{"formula": "B4 O7 Zn1", "sg": "Cmcm", "case": "(110) surface", "xc": "r2SCAN", "surface energy σ [J/m²]": 0.63}
{"formula": "Sc3O4", "sg": "Cmcm", "case": "(001) surface", "xc": "r2SCAN", "surface energy σ [J/m²]": 1.38}
{"formula": "P2 Sc1 Zr1", "sg": "I41/amd", "case": "(001) surface", "xc": "r2SCAN", "surface energy σ [J/m²]": 0.83}
{"formula": "Ag2 Cd2 In1 O12 V3", "sg": "Cc", "case": "(110) surface", "xc": "r2SCAN", "remark": "may be polar", "surface energy σ [J/m²]": 0.76}
{"formula": "Ca3 F16 Mg5", "sg": "P2/c", "case": "(010) surface", "xc": "r²SCAN+rVV10", "surface energy σ [J/m²]": 0.88}
{"formula": "Mg8 Rh4 Sr3", "sg": "Fm-3m", "case": "(100) surface", "xc": "r2SCAN", "surface energy σ [J/m²]": 0.79}
{"formula": "Ba1 Nb2 O6", "sg": "Pbam", "case": "(110) surface", "xc": "r2SCAN", "surface energy σ [J/m²]": 0.90}
{"formula": "Na7 O6 P1", "sg": "P213", "case": "(100) surface", "xc": "PBEsol", "surface energy σ [J/m²]": 0.49}
{"formula": "Rh4Hf3Te4", "sg": "P-43m", "case": "(100) surface", "xc": "r2SCAN", "surface energy σ [J/m²]": 1.34}
{"formula": "Li7AlNb2O10", "sg": "P-1", "case": "(12-1) surface", "xc": "r2SCAN", "surface energy σ [J/m²]": 0.97}
{"formula": "Hg1 Mg23 N16", "sg": "P1", "case": "(101) surface", "xc": "r2SCAN", "surface energy σ [J/m²]": 1.53}
{"formula": "Al2 Ni8 P1", "sg": "I4/mmm", "case": "(114) surface, nonmagnetic calculation", "xc": "r2SCAN", "surface energy σ [J/m²]": 2.18}
{"formula": "CuSc7Zr8N16", "sg": "P-3m1", "case": "(0001) surface", "xc": "r2SCAN", "surface energy σ [J/m²]": 1.58}
{"formula": "Pb1 S2", "sg": "I4/mcm", "case": "(112) surface", "xc": "r²SCAN+rVV10", "surface energy σ [J/m²]": 0.42}
{"formula": "Cs1 N1 O3", "sg": "R-3c", "case": "(10-17) surface", "xc": "r²SCAN+rVV10", "remark": "perhaps lowered by a distortion", "surface energy σ [J/m²]": 0.11}
{"formula": "La2 O4 Sr1", "sg": "P3m1", "case": "(0001) surface", "xc": "r²SCAN+rVV10", "surface energy σ [J/m²]": 0.51}
{"formula": "ThTiN2", "sg": "Pnma", "case": "(012) surface", "xc": "r2SCAN", "surface energy σ [J/m²]": 1.81}
{"formula": "Cs6 Ga4 Pt1 S10", "sg": "P-1", "case": "(101) surface", "xc": "r2SCAN", "surface energy σ [J/m²]": 0.18}
{"formula": "Cu1 Ni3 Zn4", "sg": "I4/mmm", "case": "(213) surface, nonmagnetic calculation", "xc": "r2SCAN", "surface energy σ [J/m²]": 1.78}
{"formula": "B1 Nb11 Si11 W1", "sg": "Amm2", "case": "(001) surface", "xc": "r2SCAN", "surface energy σ [J/m²]": 1.74}
{"formula": "Cu2 Mg3", "sg": "P4132", "case": "(310) surface", "xc": "r2SCAN", "surface energy σ [J/m²]": 1.02}
{"formula": "Al2 P1 Sb1", "sg": "P-4m2", "case": "(100) surface", "xc": "r²SCAN+rVV10", "surface energy σ [J/m²]": 0.85}
{"formula": "Pd12 Ti1", "sg": "Im-3", "case": "(301) surface", "xc": "r2SCAN", "surface energy σ [J/m²]": 1.76}
{"formula": "Se7 Si4 Te1", "sg": "P2", "case": "(100) surface", "xc": "r2SCAN", "surface energy σ [J/m²]": 0.31}